| Compound | Space group | Theory | Remark | Magnetization M [μB/atom] |
|---|---|---|---|---|
| calcite-type BInO3 | - | r2SCANh | - | 0.00 |
| DyTiGe | P4/nmm | r2SCAN meta-GGA | 4f moments left out | 0.16 |
| monoclinic CClY | C2/m, no. 12 | rev-vdW-DF2 | - | 0.00 |
| orthorhombic O3RuY | Pnma, no. 62 | HSE06 hybrid DFT | - | 0.00 |
| hexagonal N2SiY3 | P63/mmc, no. 194 | DFT-LDA | - | 0.00 |
| orthorhombic MgSiSr | Pnma, no. 62 | r2SCAN meta-GGA | - | 0.00 |
| triclinic ordered CuIn0.5Al0.5SeS | P1, no. 1 | r2SCANh | - | 0.00 |
| rock-salt CZr | Fm-3m, no. 225 | r2SCAN+rVV10 | - | 0.00 |
| hexagonal C4Ga3Zr2 | P63/mmc, no. 194 | r2SCAN meta-GGA | - | 0.00 |
| C49 Si2Zr | - | r2SCAN meta-GGA | - | 0.00 |
| tetragonal Ag2CdGeTe4 | I-4, no. 82 | r2SCAN meta-GGA | - | 0.00 |
| Rb2Ca2Si3O9 | Pc | r2SCAN+rVV10 | - | 0.00 |
| trigonal O2SY2 | - | HSE06 hybrid DFT | - | 0.00 |
| TiAl3-type Pd3Tl | I4/mmm | r2SCAN meta-GGA | - | 0.00 |
| tetragonal FePd4 | I4/m, no. 87 | r2SCAN meta-GGA | - | 0.92 |
| cubic Ga2MnO4 | Fd-3m, no. 227 | HSE06 hybrid DFT | - | 0.00 |